According to r2SCAN, substitutional N on the O site in m-HfO2 (O site, CN = 3 (Hf), d_avg = 2.08 Å, M = 1 μB (q = +4), 0 μB (q = +3), metastable at q = +3) (remark: it has rearranged away from the named sites; one charge is never the lowest (negative U); such energies were too low in their lab check) has a vertical transition energy for radiative electron capture, initial charge state +4 of 2.05 eV.